Computed values

According to HSE06 + SOC, holes in AlCuSTe (Cc, monoclinic) has a thermopower at 300 K for a doping level of 1e+18 cm⁻³ of 431 uV/K, a thermopower at 300 K for a doping level of 1e+19 cm⁻³ of 242 uV/K, a thermopower at 300 K for a doping level of 1e+20 cm⁻³ of 107 uV/K and a thermopower at 300 K for a doping level of 1e+21 cm⁻³ of 81 uV/K.
According to DFT (r2SCAN), HKO (P2₁/c, monoclinic) has a mass-specific isochoric heat capacity at 298 K of 0.926 J/(g K).
According to HSE06 + SOC, electrons in BaTaO2N (P4/mmm) has a maximum S²σ/τ at 300 K for abs(S) ≥ 100 μV/K of 8.2 ×10¹⁰ W/(m K² s) and a maximum S²σ/τ at 600 K for abs(S) ≥ 100 μV/K of 35 ×10¹⁰ W/(m K² s).
At the HSE06 + SOC level, holes in As₄BeGe₂Zn (I4̄2m, tetragonal) shows a maximum power factor divided by relaxation time at 300 K of 7.6 ×10¹⁰ W/(m K² s), a maximum power factor divided by relaxation time at 600 K of 28 ×10¹⁰ W/(m K² s) and a maximum power factor divided by relaxation time at 900 K of 57 ×10¹⁰ W/(m K² s).
At the DFT (r2SCAN) level, As₂AuPdSr₂ (P6̄m2, hexagonal) shows an electron–phonon coupling constant λ of 0.24, a share of the total EPC constant due to the three lowest-frequency phonon branches of 26 %, a superconducting Tc of 0.00 K, an anisotropic Tc of 0.00 K, a renormalized Sommerfeld coefficient γ0(1 + λep) of 3.3 mJ/(K² mol of formula units) and a density of states at the Fermi level for both spins of 0.19 per eV per atom.
According to DFT (r2SCAN), AgAl₂CuS₄ (I4̄2m, tetragonal) (at 600 K) has a median group speed of heat-carrying modes in the direction of best heat conduction of 2.3 km/s and a median phonon scattering time for heat-carrying modes in the direction of best heat conduction of 1.6 ps.
According to HSE06 + SOC, holes in cubic LiO₂Rh has a thermopower at 900 K for a doping level of 1e+18 cm⁻³ of 917 uV/K, a thermopower at 900 K for a doping level of 1e+19 cm⁻³ of 719 uV/K, a thermopower at 900 K for a doping level of 1e+20 cm⁻³ of 520 uV/K and a thermopower at 900 K for a doping level of 1e+21 cm⁻³ of 322 uV/K.
According to hybrid DFT (HSE06), AgCKO₃ (Ibca, orthorhombic) has an optical dielectric constant of 3.05, a refractive index (RI) of 1.75, a refractive index anisotropy (Δn) of 0.026, a reflectance in the transparent region below the gap of 0.074 and an electronic polarizability of 8.33 Å³ per formula unit.
At the r²SCAN+rVV10 level, paraelectric ISSb (Pnma, orthorhombic) (at 300 K) shows a wavenumber below which modes carry 50% of the heat in a polycrystal with 100 nm grains of 42 cm⁻¹ and a wavenumber below which modes carry 90% of the heat in a polycrystal with 100 nm grains of 102 cm⁻¹.
According to DFT (r2SCAN), AsSSe (P2₁, monoclinic) (remark: signs depend on the cell's orientation) has a frequency-doubling coefficient d16 of 15.7 pm/V, a frequency-doubling coefficient d14 of -10.0 pm/V, a frequency-doubling coefficient d23 of 5.20 pm/V and a frequency-doubling coefficient d22 of -1.91 pm/V.
According to DFT (r2SCAN), Al₁₅Er₄Y (R3̄m, rhombohedral) has a phonon energy at 50% accumulation of the 77 K electrical resistivity of 15 meV.
At the DFT (r2SCAN) level, B2 ScAg (Pm-3m) shows a superconducting transition temperature for μ* = 0.10 of 0.42 K and a superconducting transition temperature for μ* = 0.16 of 0.00 K.
According to r²SCAN+U, cubic B₇BrCr₃O₁₃ (remark: without LO-TO splitting) has a top zone-centre optical mode of 1240 cm⁻¹.
At the r²SCAN + SOC level, GeNiPt₂ (Fmmm, orthorhombic) (remark: The undoped crystal's own electrons and holes change the coefficient by 10 μV/K or more up to 10²¹ per cm³ at 300 K, up to 10²¹ at 600 K and up to 10²¹ at 900 K, and the second set's often at heavier doping and lower temperature too. Those values, of which some even have their sign reversed, hang on the overlap, and on giving electrons and holes the same relaxation time. HSE06 gives these bands no gap) shows a ni at 300 K of 5.3e+20 cm^-3, a ni at 600 K of 8.1e+20 cm^-3 and a ni at 900 K of 1.2e+21 cm^-3.
According to HSE06 + SOC, holes in AgGeNbO5 (C2/c) (remark: The holes are so heavy that they may hop rather than move in bands, which the calculation assumes) has a maximum power factor divided by relaxation time at 300 K of 14 ×10¹⁰ W/(m K² s), a maximum power factor divided by relaxation time at 600 K of 13 ×10¹⁰ W/(m K² s) and a maximum power factor divided by relaxation time at 900 K of 12 ×10¹⁰ W/(m K² s).
According to r²SCAN+U, Ba₂Cl₂NiO₁₀Te₄ (P1̄, triclinic) (at 300 K) has a median group speed of heat-carrying modes in the direction of best heat conduction of 1.6 km/s and a median phonon scattering time for heat-carrying modes in the direction of best heat conduction of 7.0 ps.